DFT results

When an isolated pair of neutral In and Bi atoms (lowest electronic state found, relative to the separate atoms) is calculated with scalar-relativistic r2SCAN (remark: not checked against measurements), the energy relative to the separated atoms at R = 0.9 Å is 561.6 eV, the energy relative to the separated atoms at R = 1 Å is 357.5 eV and the energy relative to the separated atoms at R = 1.1 Å is 228.2 eV.

We ran HSE06 on r2SCAN geometries on an O atom (bonded to 1 Ga and 2 Zn at 1.88 to 1.95 Å) in amorphous multicomponent oxide with In, Ga and Zn cations in a mole ratio of 1:2:1 (pristine structure from quench run 4) (remark: such values missed their lab check; a learned potential made the glass) and found that its ¹⁷O NMR quadrupolar coupling parameter C_Q is 5.12 MHz.

When La on Hf's site next to a vacancy of O in monoclinic HfO2 (P21/c) (on the O site with 3 Hf neighbours at a mean 2.08 Å, net spin 0 μB at charge +1 and 1 μB at charge 0) is calculated with HSE06 hybrid DFT (remark: such values missed their lab check), the structural relaxation energy of the q = +1 state from the atomic positions of the q = 0 state is 1.22 eV, the Huang–Rhys factor in charge state +1, starting from the geometry of charge state 0 is 40, the accepting-mode phonon energy ħΩ for charge state +1, along the +1/0 configuration coordinate is 26 meV, the structural relaxation energy of the q = 0 state from the atomic positions of the q = +1 state is 1.27 eV, the Huang–Rhys factor in charge state 0, starting from the geometry of charge state +1 is 38 and the accepting-mode phonon energy ħΩ for charge state 0, along the +1/0 configuration coordinate is 29 meV.

We ran r2SCAN ΔSCF on r2SCAN+rVV10 geometries on a surface Ru atom (bonded to 6 Al and 4 Ru, and to Cl of the adsorbate; 0.1 Å above the adsorbate-free surface's top heavy atom; one of 4 alike) beside reacted Cl2 (split into 2 × Cl (on Al and Ru)) on bare RuAl(110) surface (surface concentration Γ = 1.00 nm⁻²) (remark: its lab check passed, but had no case like this; other products may be lower) and found that its ruthenium 3d5/2 core-electron binding energy shift (ΔCEBE) from the same level in the substrate is -0.01 eV, its initial-state contribution to the substrate-referenced ruthenium 3d5/2 binding-energy shift is 0.11 eV and its final-state (screening) contribution to the Ru 3d5/2 binding energy shift from the substrate line is -0.12 eV.

We ran harmonic transition-state theory on optB88-vdW//rev-vdW-DF2 on the reaction Al(hfac)Cl2* → Al(hfac)Cl* + Cl* on Al-terminated θ-CuAl2(001) (hfac: hexafluoroacetylacetonate) (remark: the same calculation in rev-vdW-DF2 missed its lab check on barriers) and found that its log10(k_1/s⁻¹), forward step, T = 200 °C is 8.2, its log10(k_1/s⁻¹), forward step, T = 300 °C is 9.0, its log10(k_1/s⁻¹), forward step, T = 400 °C is 9.6, its log₁₀(k_−1/s⁻¹), reverse step, per site with θ = 1 for each reacting adsorbate, T = 300 °C is 6.9 and its log10 of the fraction of gas-phase collisions with the surface that lead to reaction at 300 °C is 0.0.

When brookite TiO2 with 1 Pb for Ti and 1 O vacancy in 8 formula units (lowest arrangement found, stress-free) is calculated with HSE06 on r2SCAN+rVV10 geometries (remark: the same calculation in r2SCAN+rVV10 missed its lab check; the rutile cell is partly reconstructed; the brookite cell is partly reconstructed; these methods wrongly put other TiO2 phases below rutile; the brookite cell's phonons weren't tested), the energy with the rutile phase taken as zero is -32.1 meV per formula unit.

When the reaction CH2CH* → CH2C* + H* on Mo(111) is calculated with r2SCAN+rVV10//rev-vdW-DF2 (remark: the same calculation in rev-vdW-DF2 missed its lab check), the activation barrier relative to the adsorbed reactant is 0.33 eV.

We ran r2SCAN with semicore states on a Zn atom (bonded to 4 O at 1.92 to 2.12 Å) in a-GaZnO (Ga:Zn = 1:1) (pristine structure from quench run 2) (remark: such values missed their lab check; a learned potential made the glass; the sign means little, as η is near 1) and found that its electric quadrupole interaction constant C_Q(⁶⁷Zn) is -24.2 MHz.

When an O atom (bonded to 1 In and 2 Ga; 2.76 Å from the defect) at an O vacancy holding two H (charge +2; as one H on metal and a hydroxyl; the missing O was bonded to 1 In and 3 Ga; nearest metals Ga at 1.9 Å, Ga at 2.2 Å, Ga at 2.3 Å, In at 2.5 Å and Ga at 3.6 Å) in a-InGaO (In:Ga = 1:5) is calculated with HSE06 on r2SCAN geometries (remark: such values missed their lab check; a learned potential made the glass), the ¹⁷O NMR quadrupolar coupling parameter C_Q is 6.33 MHz.

We ran PBE0-D3(BJ)//ωB97X-D3(BJ) on the gas-phase dissociative ionization e⁻ + Ir(C2H4)(CO) → Ir(CO) + C2H4⁺ + 2 e⁻ (remark: not checked against measurements) and found that its 0 K thermochemical threshold energy is 11.97 eV.

We ran rev-vdW-DF2 on SiF2 adsorbed on Si-terminated NiSi2(111) (remark: this method missed its lab check) and found that its adsorbate binding energy (negative = attractive) is -1.43 eV and its E_form (ref. HF(g), SiH4(g), H2(g)) is -2.53 eV.

When the intermediate in the aqueous cleavage of the Si-H bond of SiH3-H by HF2⁻ (3 further explicit waters, etchant at 1 mol/L, associative path; at this point: adduct) is calculated with ωB97M-V/SMD//B3LYP-D4, the WBI of the Si–H bond to the leaving group is 0.77, the intrinsic atomic orbital (IAO) charge on the Si center is 0.70 e, the leaving H atom charge (IAO) is -0.29 e and the Wiberg bond index of the newly formed Si–F bond is 0.28.

We ran HSE06 hybrid DFT on the Ge_Hf defect in monoclinic HfO4Zr (Pc, no. 7) (polar orthorhombic phase, Hf and Zr in alternate (001) planes, charge +1, spin 1/2, about C1 symmetry, nucleus: O with 1 Ge at 1.89 Å, 1 Zr at 2.39 Å and 1 Hf at 2.60 Å, with the most spin) and found that its net p-electron spin within the atom's projector augmented-wave sphere is 0.583 electrons.

When the reaction Al-O + NH3 → Al-NH2 + H-O of one molecule with one Al-O bond in amorphous Al2O3 network (a single typical 1.82 Å bond between the attacked Al (bound to 5 O) and the leaving O (bound to 3 Al, angles to the bond 118° and 132°)) is calculated with r2SCAN+rVV10 (remark: a learned potential made the glass; other bonds change too), the zero-point vibrational energy correction for the pre-reactive complex with respect to the separated molecule and glass is 0.20 eV.

We ran ωB97M-V//PBE0-D3(BJ) on the gas-phase reaction Te(NiPr2)2 → Te(NHiPr)(NiPr2) + propene (remark: not checked against measurements) and found that its ΔH(298 K) of reaction is 62.9 kJ/mol, its free energy change ΔG for the reaction at 298 K, 1 bar is 5 kJ/mol, its free energy change ΔG for the reaction at 500 K, 1 bar is -36 kJ/mol and its free energy change ΔG for the reaction at 700 K, 1 bar is -76 kJ/mol.

We ran ωB97M-V//r2SCAN+rVV10 on the reaction N-H* + SiMe3(NMe2) → N-SiMe3* + HNMe2 (first ligand exchange) on Si(100)-(2×1) with 0.5 ML NH2 and 0.5 ML H, one of each per dimer, every NH2 on the same side of the dimer row (surface supercell of 1.18 nm²) (remark: r2SCAN+rVV10 missed its lab check on barriers) and found that its activation energy from the adsorbed state is 1.28 eV, its apparent activation energy (TS relative to the separated reactants) is 0.74 eV, its E_b,rev referenced to the adsorbed products is 1.57 eV and its overall barrier height, largest energy difference between any state and a later, higher one, counting desorption is 1.28 eV.